Calculated properties

Calculations on the etch step (*Si)2(*SiCl)Si• + SF4(g) → (*Si)2(*SiCl)SiF + SF3(g) (the dangling bond taking F from SF4) on Si(100)-(2×1):Cl with one Cl on each dimer atom (1.18 nm² surface cell) with HSE06-D3(BJ)//r2SCAN+rVV10 (remark: not checked against measurements) yield an adsorption energy before reaction (negative if bound) of -0.20 eV, an energy of reaction between the separated reactants and the separated products of -1.57 eV, a ΔE_rxn (separated reactants → adsorbed products, before desorption) of -1.78 eV and a reaction energy of the product desorption step of 0.21 eV.
Calculations on the reaction O-SiMe3* + SiH2Cl2 → O-SiH2Cl* + SiMe3Cl (inhibitor's displacement; following O-H* + SiMe3(NMe2) → O-SiMe3* + HNMe2; the grafted Si is bonded to one O of the surface) on α-cristobalite SiO2(101) with 4.9 single silanols per nm² (1.63 nm² cell) with r2SCAN+rVV10 (remark: not checked against measurements) yield an adsorption energy before reaction (negative if bound) of -0.43 eV and a reaction energy ΔE, separated reactants → separated products, at the most favorable site found of -0.01 eV.